DFT results

Calculations on HfAu2 in I4/mmm (at 3 GPa) with GGA-PBEsol yield a volume of 18 Å³/atom.
With GGA-PBEsol, we obtain for CaGeNaTl in F4̄3m, #216 a bulk modulus K of 36 GPa.
With r²SCAN, we obtain for BiNbO₆Sr₂ in C2/m, #12 an E_form of -2.7 eV per atom.
Calculations on BaF₆Mo in R3̄, #148 with PET-OMat-S (machine-learned potential) (remark: without LO-TO splitting) yield a highest Γ-point phonon frequency of 607 cm^-1.